trigonal VTaC [P3m1], neutral vanadium-on-Ta antisite, 27-atom host supercell, chemical potentials taken from the elemental phases
functional: MACE-MPA-0 (machine-learned potential)
ΔEf: 0.56 eV